Computed values

formula	symmetry	system	method	remark	energy of substitution [eV]
ScRu2Ga2	P4/mbm	Ge at the Ga position, 1/12 substitution	N12	doubtful: it includes the strain energy of another functional's geometry	-0.08
KEuSiS4	P21/m	Sb substituting for Si, 1 in 4	DFT-HSE06	doubtful: it includes the strain energy of another functional's geometry	1.34
Sc2CrC2	C2/m	V substituting for Cr, 1 in 6	SevenNet-0 (machine-learned potential)	-	0.01
ScZr3O	R-3m	W at the Zr position, 1/21 substitution	PET-MAD-S 1.6 (machine-learned potential)	-	1.65
ordered Sn1.5Si2.5GeC3	P1	P at the C position (site 4 of 6), 1/12 substitution	MS-B86bl	doubtful: it includes the strain energy of another functional's geometry	0.40
Ga4Al3N5P2	Cm	Ge at the Ga position (site 3 of 4), 1/8 substitution	optB86b-vdW	doubtful: it includes the strain energy of another functional's geometry	2.03
Ga8P7As	P3m1	Zn substituting for Ga (site 6 of 8), 1 in 24	DFT-HSE06	doubtful: it includes the strain energy of another functional's geometry	1.12
Ni4Cu3Zn	I4/mmm	Ga at the Zn position, 1/4 substitution	MACE-MPA-0 (machine-learned potential)	-	-0.73
BaPd2P4	I4/mmm	S substituting for P, 1 in 16	DFT-PBEsol	-	0.51
2H-TaS2	-	Cl at the S position, 1/16 substitution	r2SCAN+rVV10	doubtful: the cells may differ in a second way, such as a distortion that only some of them made, so their differences needn't come from the stated change	-0.80
CaAu10Ag2	P-1	Zn substituting for Ag, 1 in 4	DFT-PBEsol	-	-0.65
Zr6PtPd	Pm-3	Ti at the Zr position, 1/24 substitution	DFT-PBEsol	-	0.07